First-principles data

Formula & Space group & Case & Functional & Remark & E$_{form}$ [eV/atom] & expt. \\
\hline
aluminum tantalum oxide Al$_{3}$TaO$_{7}$ & Cmmm & - & PBEsol & doubtful: it includes the strain energy of another functional's geometry & -2.47 & - \\
ordered Ni$_{2}$Si$_{0.5}$Ge$_{0.5}$ & P$\bar{6}$m2 & - & PBEsol & - & -0.46 & - \\
CsSnClI2 & Pmmm & - & PBE+D3(BJ) & - & -1.48 & - \\
magnesium germanium nitride & R$\bar{3}$m & - & vdW-DF-C09 & - & -0.74 & - \\
HfSiO4 & P21 & - & MACE-MPA-0 (machine-learned potential) & - & -3.09 & HfSiO4 (hafnon (zircon structure), I41/amd): formation enthalpy -2050.6 kJ/mol (298 K, drop solution calorimetry) \\
ordered In$_{0.25}$Ga$_{0.375}$Al$_{0.375}$N & Pm & Pm order with 60% unlike pairs & LDA & doubtful: it includes the strain energy of another functional's geometry & -0.88 & - \\
yttrium orthoaluminate & R3 & - & PBEsol & - & -3.22 & YAlO3 (perovskite, Pnma): formation enthalpy -1813.4 kJ/mol (298 K) \\
Hg₃SSeTe & P3m1, #156 & - & PW91 & doubtful: it includes the strain energy of another functional's geometry & -0.13 & - \\
In$_{6}$PAs$_{3}$Sb$_{2}$ & Cm & - & LDA & doubtful: it includes the strain energy of another functional's geometry & -0.02 & - \\
β-copper pyrophosphate & - & - & PBE & - & -1.60 & - \\
strontium gallium antimonide SrGaSb & R3 & - & PBEsol & - & -0.49 & - \\
Sn$_{2}$Pb$_{3}$CGe$_{4}$ & Imm2 & - & r²SCAN & - & 0.45 & - \\
ordered Zr$_{0.5}$Hf$_{0.5}$Si & Pmmm & - & LDA & - & -0.59 & - \\
tungsten diboride & R$\bar{3}$m & - & PBEsol & - & -0.38 & - \\
indium tantalum selenide InTaSe$_{4}$ & P2/m & - & PBE & doubtful: it includes the strain energy of another functional's geometry & -0.55 & - \\
Ca-Ga compound CaGa$_{6}$ & Pm$\bar{3}$m & - & WC & - & 0.20 & - \\
AuBr & P63mc & - & MACE-MPA-0 (machine-learned potential) & doubtful: it includes the strain energy of another functional's geometry & 0.01 & AuBr (phase not stated): formation enthalpy -3.4 kcal/mol (298 K) \\
GeTaCSn & P3m1 & - & PBE & - & 0.66 & - \\
chromium hafnium germanide Cr$_{2}$HfGe$_{2}$ & P2/c & - & PBE & - & -0.21 & - \\
Au-In-Sn compound Au$_{3}$InSn & P2/m & - & PBE & - & -0.08 & - \\
ordered ZnSe$_{0.2}$Te$_{0.8}$ & C2/m & - & LDA & doubtful: it includes the strain energy of another functional's geometry & -0.17 & - \\
PbSnHfTiO$_{6}$ & F$\bar{4}$3m & - & SevenNet-0 (machine-learned potential) & - & -2.39 & - \\
GeSnO$_{3}$ & Amm2 & - & r²SCAN & doubtful: it includes the strain energy of another functional's geometry & -1.36 & - \\
magnesium scandium tantalum oxide Mg$_{2}$ScTaO$_{6}$ & Pmm2 & - & LDA & doubtful: it relaxed to a cell whose proportions differ from the given one's by over 8% & -3.10 & - \\
Ca-Li-Co compound CaLi$_{9}$Co$_{2}$ & P6/mmm & - & LDA & doubtful: it includes the strain energy of another functional's geometry & 0.25 & - \\
CoZr3Ni2Si3 & P3m1 & - & PBE & - & -0.46 & - \\
Li-Au-Ga-Pb compound Li$_{4}$Au$_{2}$GaPb & R3m & - & PET-OMAD-S (machine-learned potential) & - & -0.45 & - \\
HfSnS$_{2}$Se$_{2}$ & C2 & - & PET-OMat-S (machine-learned potential) & - & -0.71 & - \\
Ca5Ni14B10 & Fmmm & - & PBE & - & -0.33 & - \\
LaGaGe & I41md & - & vdW-DF-cx & - & -0.77 & - \\
barium tritelluride & P$\bar{4}$2$_{1}$m & - & PBE & - & -0.89 & - \\
manganese ruthenium indium carbide Mn$_{3}$Ru$_{3}$In$_{2}$C$_{2}$ & P4mm & - & MACE-MPA-0 (machine-learned potential) & - & 0.02 & - \\